formula	space group	theory	electronic density of states N(E_F) with SO coupling [per eV per atom]	cohesion energy calculated with SO coupling [eV atom⁻¹]
La2Ir7Al12	P-6	r2SCAN	0.19	5.47